First-principles data

Ga₂B₄As₃Bi₃ [P3m1, no. 156] by MACE-MPA-0 (machine-learned potential) => K0 82 GPa